DFT results

| Formula | Symmetry | System | Method | Result |
|---|---|---|---|---|
| CSiTiV | #164 | -2.4% uniaxial strain along [0001] | r2SCAN+rVV10 | average volume per atom 11.8 Å³/atom |
| HfInRhRu | #131 | - | MACE-MPA-0 (machine-learned potential) | ΔE relative to the F-43m configuration -5.007 meV atom⁻¹ |
| Mo2V2W | #166 | - | LDA | near-Fermi-level density of states (DOS, window half-width ≈ 0.2 eV) 0.589 states/eV per atom |
| Co2Ge3Hf3Mo | #38 | - | LDA | near-Fermi-level density of states (DOS, window half-width ≈ 0.2 eV) 0.545 states/eV per atom |
| CoMnTi6 | #139 | - | PBEsol | computed band gap 0.00 eV |
| Hg2RbScTe4 | #23 | +2.25% shear strain between [010] and [100] | HSE06 | computed minimum vertical band gap 2.368 eV; harmonic mean of the directional hole effective masses 1.308 m_e; energy relative to the unstrained structure 0.150 meV atom⁻¹; tangential stress 0.199 GPa |
| As2Mg2Sc | #164 | -1% biaxial strain in the (10-10) plane | r2SCAN+D3(BJ) | average volume per atom 20.1 Å³/atom |
| MgS4Sc2 | #166 | - | r2SCAN+rVV10 | formation enthalpy -1.84 eV atom⁻¹ |
| Al3Pt2 | #164 | +2% uniaxial strain along [11-20], other dimensions held | HSE06 | near-Fermi-level density of states (DOS, window half-width ≈ 0.2 eV) 0.153 states/eV per atom |
| CdSSnTe | #123 | - | r²SCAN | average volume per atom 26.5 Å³/atom |
| Mn2Ni9Pt | #123 | - | PBEsol | near-Fermi-level density of states (DOS, window half-width ≈ 0.4 eV) 1.351 states/eV per atom; spin polarisation of the electronic states near the Fermi level -9.28 %; max. atomic spin moment ms 3.112 μB |
| Al6As2NP3 | #6 | - | HSE06 | computed band gap 0.79 eV |